When Cd6Zn4S6TeSe3 (P1) is calculated with PBEsol, the mass density is 5.131 g/cm3, the mean distance to the closest neighbouring atom is 2.438 Å, the unit-cell edge length a is 7.018 Å, the lattice constant b is 8.168 Å, the unit-cell edge length c is 9.235 Å and the mean Se–neighbor distance (4 nearest neighbors) is 2.591 Å.